Simulation summary

1. triclinic Al7GaSb8 (P1): r²SCAN lattice constant a 4.368 Å, lattice constant b 7.555 Å, lattice constant c 15.12 Å